{"compound": "amorphous In-Ga-Zn oxide (In:Ga:Zn = 3:2:1)", "system": "In atom (neighbours O at 2.07, 2.08, 2.15 and 2.26 Å; nearest metal Ga at 2.93 Å; 2.93 Å from the defect) at an O vacancy holding one H (charge 0; as H on metal; the missing O was bonded to 4 In; nearest metals In at 2.1 Å, In at 2.1 Å, In at 2.1 Å, In at 2.6 Å and In at 2.9 Å)", "method": "LAK on r²SCAN geometries", "remark": "a learned potential made the glass; it may ionize in a larger cell; this form is never the stable one in HSE06", "s-projected atomic spin population (PAW sphere) [electrons]": 0.065, "p-orbital spin population in the atom's PAW sphere [electrons]": 0.078, "d-orbital spin population in the atom's PAW sphere [electrons]": 0.011}
{"compound": "amorphous In-Ga-O with In:Ga = 2:1", "system": "O atom (neighbours In at 2.14 Å (which has 3 O), In at 2.18 Å (5 O), In at 2.19 Å (6 O), In at 2.39 Å (6 O); 2.81 Å from the defect) at an O vacancy holding one H (charge 0; as H on metal; the missing O was bonded to 2 In and 2 Ga; nearest metals Ga at 1.9 Å, Ga at 2.1 Å, In at 2.2 Å, In at 2.6 Å and Ga at 3.4 Å)", "method": "LAK on r²SCAN geometries", "remark": "a learned potential made the glass; the structure isn't a minimum in HSE06; it may ionize in a larger cell; this form is never the stable one in HSE06", "s-projected atomic spin population (PAW sphere) [electrons]": 0.010, "p-orbital spin population in the atom's PAW sphere [electrons]": 0.080}
{"compound": "amorphous Ga-Zn-O with Ga:Zn = 1:2", "system": "O atom (neighbours Ga at 1.81 Å (which has 4 O), Zn at 1.91 Å (3 O), Zn at 1.93 Å (4 O); 3.91 Å from the defect) at an O vacancy holding one H (charge 0; as H on metal; the missing O was bonded to 1 Ga and 3 Zn; nearest metals Ga at 2.0 Å, Zn at 2.0 Å, Zn at 2.3 Å, Zn at 2.4 Å and Ga at 3.6 Å)", "method": "LAK on r²SCAN geometries", "remark": "a learned potential made the glass; this form is never the stable one in HSE06", "s-projected atomic spin population (PAW sphere) [electrons]": 0.004, "p-orbital spin population in the atom's PAW sphere [electrons]": 0.038}
{"compound": "amorphous In-Zn-O with In:Zn = 1:1", "system": "In atom (neighbours O at 2.12, 2.13, 2.18, 2.25, 2.35 and 2.46 Å; nearest metal Zn at 3.00 Å; 5.98 Å from the defect) at an O vacancy holding one H (charge 0; as H on metal; the missing O was bonded to 2 In and 1 Zn; nearest metals Zn at 1.9 Å, In at 2.1 Å, In at 2.9 Å, In at 3.2 Å and In at 3.4 Å)", "method": "HSE06 on r²SCAN geometries", "remark": "a learned potential made the glass; it may ionize in a larger cell; this form is never the stable one in HSE06", "s-projected atomic spin population (PAW sphere) [electrons]": 0.003, "p-orbital spin population in the atom's PAW sphere [electrons]": 0.000, "d-orbital spin population in the atom's PAW sphere [electrons]": 0.000}
{"compound": "amorphous In-Zn-O with In:Zn = 1:2", "system": "O atom (neighbours Zn at 2.05 Å (which has 5 O), In at 2.18 Å (5 O), In at 2.25 Å (6 O), In at 2.31 Å (5 O); 3.13 Å from the defect) at an O vacancy with one H 2.0 Å away (charge 0; as H on metal; the missing O was bonded to 2 In and 2 Zn; the metals nearest to the vacant site are Zn at 1.9 Å, In at 2.0 Å, In at 2.2 Å, Zn at 3.0 Å and Zn at 3.3 Å)", "method": "HSE06 on r²SCAN geometries", "remark": "a learned potential made the glass; it may ionize in a larger cell; this form is never the stable one in HSE06", "s-projected atomic spin population (PAW sphere) [electrons]": 0.005, "p-orbital spin population in the atom's PAW sphere [electrons]": 0.040}
{"compound": "low-density a-InGaZnO₄ (ρ = 4.75 g/cm³)", "system": "In atom (neighbours O at 2.14, 2.14, 2.17, 2.22, 2.24 and 2.32 Å; nearest metal Zn at 3.09 Å; 4.32 Å from the defect) at an O vacancy holding one H (charge 0; as H on metal; the missing O was bonded to 3 In; nearest metals In at 2.3 Å, In at 2.3 Å, In at 3.0 Å, Zn at 3.2 Å and Ga at 3.2 Å)", "method": "DFT-r2SCAN", "remark": "a learned potential made the glass; this form is never the stable one in HSE06", "s-projected atomic spin population (PAW sphere) [electrons]": 0.002, "p-orbital spin population in the atom's PAW sphere [electrons]": 0.000, "d-orbital spin population in the atom's PAW sphere [electrons]": 0.000}
{"compound": "amorphous In-Ga-O with In:Ga = 1:2", "system": "O atom (neighbours Ga at 1.80 Å (which has 3 O), In at 2.10 Å (6 O), In at 2.24 Å (7 O); 2.86 Å from the defect) at an O vacancy with one H 2.4 Å away (charge 0; as H on metal; the missing O was bonded to 2 In and 1 Ga; the metals nearest to the vacant site are Ga at 1.7 Å, In at 2.0 Å, In at 2.6 Å, In at 3.1 Å and Ga at 3.5 Å)", "method": "DFT-r2SCAN", "remark": "a learned potential made the glass; this form is never the stable one in HSE06", "s-projected atomic spin population (PAW sphere) [electrons]": 0.006, "p-orbital spin population in the atom's PAW sphere [electrons]": 0.050}
{"compound": "amorphous In-Ga-Zn oxide (In:Ga:Zn = 3:1:1)", "system": "H atom (neighbours Zn at 1.62 Å (which has 3 O), In at 2.00 Å (5 O); nearest O at 2.62 and 2.86 Å) at an O vacancy holding one H (charge 0; as H on metal; the missing O was bonded to 2 In and 2 Zn; nearest metals Zn at 1.8 Å, In at 2.1 Å, Zn at 2.5 Å, In at 2.5 Å and Zn at 3.7 Å)", "method": "LAK on r²SCAN geometries", "remark": "a learned potential made the glass; it may ionize in a larger cell; this form is never the stable one in HSE06", "s-projected atomic spin population (PAW sphere) [electrons]": 0.006}